tetragonal ordered Ga₀.₅Al₀.₅Sb [#115], carbon incorporated on the gallium sublattice, alloy with ordered site occupancies / DD-RSH-CAM / distance from the C atom to its nearest neighbour, Sb (charge +1) 2.28 Å / displacement of the C atom from the lattice site (charge +1) 0.02 Å / distance from the C atom to its nearest neighbour, Sb (charge -1) 2.34 Å / displacement of the C atom from the lattice site (charge -1) 0.02 Å